First-principles data

TbNiAl (space group P-62m)
functional: r2SCAN
CIELAB lightness L*: 79
a* value: -3
CIELAB b*: 0.00
colour coordinate C* (CIELAB): 3